- trigonal In6N5As in P3m1, no. 156, point defect V_N^0 (site 3 of 5), pure-element reservoirs, 36-atom supercell: PET-OMat-S (machine-learned potential) ΔEf 1.17 eV
- tetragonal BaCaPt in P4/nmm, no. 129: HSE03 (remark: doubtful) density of states N(E) averaged over approximately EF ± 0.2 eV 0.468 states/eV per atom
- Sr6Pt2Pd, slab model of the (10-10) surface, thickness ≈ 13 Å, indices referred to the ordered cell, Au substituted for the outermost Pt: r2SCAN workfunction 2.71 eV
- orthorhombic TlSn2Br5 in Fmmm, no. 69, point defect Ge_Sn, 1/8 substitution: r2SCAN+rVV10 substitution energy E_sub 0.83 eV
- tetragonal FeCo4Ga3 in P4/mmm, no. 123: r2SCAN (remark: doubtful) electron spin polarization in an energy window around EF 24.84 %
- tetragonal CaIr2In7 in I4/mmm, no. 139, point defect V_Ir^0, supercell of 30 atoms: optB88-vdW density of states N(E) averaged over approximately EF ± 0.4 eV 0.471 states/eV per atom
- orthorhombic MgV5Ru6 (001) surface in Immm, no. 71, 18.9 Å thick film: MACE-MPA-0 (machine-learned potential) surface formation energy 2.56 J/m^2
- tetragonal Zr5VRu4 (110) surface in P4/mmm, no. 123, 6.8 Å thick film: PBEsol (remark: doubtful) density of states N(E) averaged over approximately EF ± 0.2 eV 0.896 states/eV per atom, electron spin polarization in an energy window around EF 1.85 %, largest atomic spin magnetic moment 2.119 Bohr magnetons
- LaY5Sb6 in C2/m: MS-PBEl density of states N(E) averaged over approximately EF ± 0.4 eV 0.150 states/eV per atom
- TaCoAl2 in P4/mmm, neutral Al-on-Co antisite, 32-atom cell, from the pure elements: MS1 (remark: doubtful: it includes the strain energy of another functional's geometry) ΔEf 1.95 eV
- Y3Se2 in R-3c, (10-10) surface, 7.9 Å film: HSEsol density of states N(E) averaged over approximately EF ± 0.2 eV 0.538 states/eV per atom
- monoclinic HfPt4S4Se6 in Cm, no. 8, 2D sheet, layer number N = 1: r2SCAN+D3(BJ)-ATM+SOC ionization potential 5.46 eV
- orthorhombic ordered Cd0.2Hg0.8Se0.6Te0.4 (100) surface in Imm2, no. 44, 4.5 Å thick film: r2SCAN average distance from each atom to its closest neighbor 2.633 angstrom, extent of the slab's atomic coordinates along the surface normal 3.377 angstrom, shortest nearest-neighbor distance 2.575 angstrom
- MoCo2Ni in I-4m2: EAM (force field) C11 115.8 GPa, C12 193.9 GPa, C13 137.2 GPa, C33 183.6 GPa, C44 86.00 GPa
- CsNaMg2Sb2 in P4mm, Bi substituting for Sb (site 2 of 2), 1 in 8: r2SCAN-L (remark: doubtful: it includes the strain energy of another functional's geometry) substitution energy E_sub 0.45 eV
- Y2SiS in I41/amd, (101) surface, 10.1 Å film: r2SCAN density of states N(E) averaged over approximately EF ± 0.2 eV 0.228 states/eV per atom